Calculated properties

second transition state in the aqueous cleavage of the Si-O bond of Si(OH)3-OB(OH)3⁻ (a cluster model of borosilicate glass) by OH⁻, 3 further explicit waters, etchant at 1 mol/L, associative path; at this point: Si-O breaks and H transfer | ωB97M-V/SMD//B3LYP-D4 (remark: continuum solvation is poor at so high a charge) | WBI of the Si–O bond to the leaving group: 0.43 | partial charge on the central Si from IAO population analysis: 1.85 e | partial charge on the leaving oxygen from intrinsic atomic orbital analysis: -0.81 e
intermediate in the aqueous cleavage of the Si-O bond of Si(OH)3-OGa(OH)2(H2O) (a cluster model of a silicate of Ga) by H3PO4, 3 further explicit waters, etchant at 1 mol/L, associative path; at this point: adduct | ωB97M-V/SMD//B3LYP-D4 | WBI of the Si–O bond to the leaving group: 0.39 | partial charge on the central Si from IAO population analysis: 1.89 e | partial charge on the leaving oxygen from intrinsic atomic orbital analysis: -0.81 e
second transition state in the aqueous cleavage of the Si-O bond of Si(OH)2F-OH by H3PO4, 3 further explicit waters, etchant at 1 mol/L, associative path; at this point: H transfer | ωB97M-V/SMD//B3LYP-D4 | WBI of the Si–O bond to the leaving group: 0.61 | partial charge on the central Si from IAO population analysis: 1.94 e | partial charge on the leaving oxygen from intrinsic atomic orbital analysis: -0.80 e
second transition state in the aqueous cleavage of the Si-O bond of Si(OH)3-OHf(OH)3 (a cluster model of a silicate of Hf) by H3PO4, 3 further explicit waters, etchant at 1 mol/L, associative path; at this point: Si-O breaks | ωB97M-V/SMD//B3LYP-D4 | WBI of the Si–O bond to the leaving group: 0.23 | partial charge on the central Si from IAO population analysis: 1.90 e | partial charge on the leaving oxygen from intrinsic atomic orbital analysis: -0.80 e
second transition state in the aqueous cleavage of the Si-O bond of Si(CH=CH2)(OH)2-OSiH3 (a cluster model of a low-k film or a silane's monolayer) by HF2⁻, 3 further explicit waters, etchant at 1 mol/L, associative path; at this point: Si-O breaks and H transfer | ωB97M-V/SMD//B3LYP-D4 | WBI of the Si–O bond to the leaving group: 0.36 | partial charge on the central Si from IAO population analysis: 1.81 e | partial charge on the leaving oxygen from intrinsic atomic orbital analysis: -0.93 e
the first transition state in the aqueous cleavage of the Si-O bond of SiF3-OSiF3 (a cluster model of SiO2) by HF with H3O⁺, 3 further explicit waters, etchant at 1 mol/L, its parts already together, associative path; at this point: Si-F forms and H transfer | ωB97M-V/SMD//B3LYP-D4 | WBI of the Si–O bond to the leaving group: 0.70 | partial charge on the central Si from IAO population analysis: 2.12 e | partial charge on the leaving oxygen from intrinsic atomic orbital analysis: -1.02 e | Wiberg index of the developing Si···F bond: 0.16
the first transition state in the aqueous cleavage of the Si-O bond of Si(OPO(OH)2)(OSiH3)2-OSiH3 (a cluster model of SiO2) by OH⁻, 3 further explicit waters, etchant at 1 mol/L, associative path; at this point: Si-O forms and H transfer | ωB97M-V/SMD//B3LYP-D4 | WBI of the Si–O bond to the leaving group: 0.55 | partial charge on the central Si from IAO population analysis: 1.86 e | partial charge on the leaving oxygen from intrinsic atomic orbital analysis: -1.00 e | Wiberg index of the developing Si···O bond: 0.46
intermediate in the aqueous cleavage of the Si-O bond of Si(OH)3-OHf(OH)3 (a cluster model of a silicate of Hf) by water, 3 further explicit waters, in pure water, associative path; at this point: adduct | ωB97M-V/SMD//B3LYP-D4 | WBI of the Si–O bond to the leaving group: 0.43 | partial charge on the central Si from IAO population analysis: 1.87 e | partial charge on the leaving oxygen from intrinsic atomic orbital analysis: -0.83 e
the first transition state in the aqueous cleavage of the Si-O bond of Si(OH)3-OAl(OH)3⁻ (a cluster model of a silicate of Al) by OH⁻, 3 further explicit waters, etchant at 1 mol/L, associative path; at this point: Si-O forms | ωB97M-V/SMD//B3LYP-D4 (remark: continuum solvation is poor at so high a charge) | WBI of the Si–O bond to the leaving group: 0.79 | partial charge on the central Si from IAO population analysis: 1.88 e | partial charge on the leaving oxygen from intrinsic atomic orbital analysis: -1.07 e | Wiberg index of the developing Si···O bond: 0.23
Si(CH<sub>3</sub>)(OH)<sub>2</sub>-OSiH<sub>3</sub>(aq), reactant, before attack at the bond written as a dash | ωB97M-V/SMD//B3LYP-D4 | WBI of the Si–O bond to the leaving group: 0.72 | partial charge on the central Si from IAO population analysis: 1.86 e | partial charge on the leaving oxygen from intrinsic atomic orbital analysis: -1.02 e | highest occupied molecular orbital (HOMO) energy: -10.980 eV | LUMO energy level (E<sub>LUMO</sub>, potentially a diffuse state): 0.730 eV
the third transition state in the aqueous cleavage of the Si-O bond of Si(OSiH3)(OH)2-OH (a cluster model of SiO2) by HF2⁻, 3 further explicit waters, etchant at 1 mol/L, associative path; at this point: Si-O breaks | ωB97M-V/SMD//B3LYP-D4 | WBI of the Si–O bond to the leaving group: 0.23 | partial charge on the central Si from IAO population analysis: 1.94 e | partial charge on the leaving oxygen from intrinsic atomic orbital analysis: -0.76 e
the third transition state in the aqueous cleavage of the Si-O bond of Si(OH)3-OSn(OH)3 (a cluster model of a silicate of Sn) by water (helped by H3PO4), 3 further explicit waters, etchant at 1 mol/L, associative path; at this point: H transfer | ωB97M-V/SMD//B3LYP-D4 | WBI of the Si–O bond to the leaving group: 0.57 | partial charge on the central Si from IAO population analysis: 1.88 e | partial charge on the leaving oxygen from intrinsic atomic orbital analysis: -0.84 e
fourth transition state in the aqueous cleavage of the Si-O bond of SiF3-OSi(NH2)3 (a cluster model of silicon oxynitride) by water (helped by H3PO4), 3 further explicit waters, etchant at 1 mol/L, associative path; at this point: H transfer | ωB97M-V/SMD//B3LYP-D4 | WBI of the Si–O bond to the leaving group: 0.48 | partial charge on the central Si from IAO population analysis: 1.93 e | partial charge on the leaving oxygen from intrinsic atomic orbital analysis: -0.99 e
first transition state in the aqueous cleavage of the Si-O bond of Si(OH)3-OH by HF, 3 further explicit waters, etchant at 1 mol/L, associative path; at this point: Si-F forms | ωB97M-V/SMD//B3LYP-D4 | WBI of the Si–O bond to the leaving group: 0.70 | partial charge on the central Si from IAO population analysis: 1.92 e | partial charge on the leaving oxygen from intrinsic atomic orbital analysis: -0.90 e | Wiberg index of the developing Si···F bond: 0.21
first intermediate in the aqueous cleavage of the Si-O bond of Si(OSiH3)3-OH (a cluster model of SiO2) by HF with H3PO4, 3 further explicit waters, etchant at 1 mol/L, its parts already together, associative path; at this point: adduct | ωB97M-V/SMD//B3LYP-D4 | WBI of the Si–O bond to the leaving group: 0.64 | partial charge on the central Si from IAO population analysis: 1.90 e | partial charge on the leaving oxygen from intrinsic atomic orbital analysis: -0.83 e | Wiberg bond index (WBI) for the new Si-F bond: 0.47
second transition state in the aqueous cleavage of the Si-O bond of Si(OH)3-OH by HF2⁻ with NH4⁺, 3 further explicit waters, etchant at 1 mol/L, its parts already together, associative path; at this point: H transfer | ωB97M-V/SMD//B3LYP-D4 | WBI of the Si–O bond to the leaving group: 0.48 | partial charge on the central Si from IAO population analysis: 1.92 e | partial charge on the leaving oxygen from intrinsic atomic orbital analysis: -0.81 e
third transition state in the aqueous cleavage of the Si-O bond of Si(OH)3-OH by H3PO4, 3 further explicit waters, etchant at 1 mol/L, associative path; at this point: Si-O breaks | ωB97M-V/SMD//B3LYP-D4 | WBI of the Si–O bond to the leaving group: 0.20 | partial charge on the central Si from IAO population analysis: 1.91 e | partial charge on the leaving oxygen from intrinsic atomic orbital analysis: -0.74 e
second transition state in the aqueous cleavage of the Si-O bond of Si(OH)2-O in the ring Si(OH)2O(SiH2O)3 (a cluster model of SiO2) by H3PO4, 3 further explicit waters, etchant at 1 mol/L, associative path; at this point: H transfer | ωB97M-V/SMD//B3LYP-D4 | WBI of the Si–O bond to the leaving group: 0.43 | partial charge on the central Si from IAO population analysis: 1.86 e | partial charge on the leaving oxygen from intrinsic atomic orbital analysis: -0.91 e
the first intermediate in the aqueous cleavage of the Si-O bond of Si(OSiH3)2F-OSiH3 (a cluster model of SiO2) by H2O2 (keeping its O-O bond), 3 further explicit waters, etchant at 1 mol/L, associative path; at this point: adduct | ωB97M-V/SMD//B3LYP-D4 | WBI of the Si–O bond to the leaving group: 0.69 | partial charge on the central Si from IAO population analysis: 1.89 e | partial charge on the leaving oxygen from intrinsic atomic orbital analysis: -1.01 e
third transition state for Si–O bond cleavage in Si(OSiH<sub>3</sub>)<sub>3</sub>-OSiH<sub>3</sub> (SiO<sub>2</sub> cluster model) by H<sub>3</sub>PO<sub>4</sub> in water, 3 further explicit waters, etchant at 1 mol/L, associative path; at this point: Si-O breaks | ωB97M-V/SMD//B3LYP-D4 | WBI of the Si–O bond to the leaving group: 0.22 | partial charge on the central Si from IAO population analysis: 1.89 e | partial charge on the leaving oxygen from intrinsic atomic orbital analysis: -0.86 e
the second intermediate in the aqueous cleavage of the Si-O bond of SiF2-O in the ring SiF2O(SiH2O) (a cluster model of strained SiO2) by HF2⁻, 3 further explicit waters, etchant at 1 mol/L, associative path; at this point: adduct | ωB97M-V/SMD//B3LYP-D4 | WBI of the Si–O bond to the leaving group: 0.37 | partial charge on the central Si from IAO population analysis: 1.96 e | partial charge on the leaving oxygen from intrinsic atomic orbital analysis: -0.97 e
intermediate in the aqueous cleavage of the Si-O bond of Si(OH)2-O in the ring Si(OH)2O(Si(OH)2O)3 (a cluster model of SiO2) by water (helped by H3PO4), 3 further explicit waters, etchant at 1 mol/L, associative path; at this point: adduct | ωB97M-V/SMD//B3LYP-D4 | WBI of the Si–O bond to the leaving group: 0.59 | partial charge on the central Si from IAO population analysis: 1.89 e | partial charge on the leaving oxygen from intrinsic atomic orbital analysis: -1.03 e
the fourth transition state in the aqueous cleavage of the Si-O bond of Si(OSiH3)F2-OSiH3 (a cluster model of SiO2) by F⁻ with NH4⁺, 3 further explicit waters, etchant at 1 mol/L, its parts already together, associative path; at this point: Si-O breaks | ωB97M-V/SMD//B3LYP-D4 | WBI of the Si–O bond to the leaving group: 0.14 | partial charge on the central Si from IAO population analysis: 1.96 e | partial charge on the leaving oxygen from intrinsic atomic orbital analysis: -0.88 e
third transition state in the aqueous cleavage of the Si-O bond of Si(OPO(OH)2)(OSiH3)2-OSiH3 (a cluster model of SiO2) by HF with H3O⁺, 3 further explicit waters, etchant at 1 mol/L, its parts already together, associative path; at this point: Si-O breaks | ωB97M-V/SMD//B3LYP-D4 | WBI of the Si–O bond to the leaving group: 0.26 | partial charge on the central Si from IAO population analysis: 1.95 e | partial charge on the leaving oxygen from intrinsic atomic orbital analysis: -0.84 e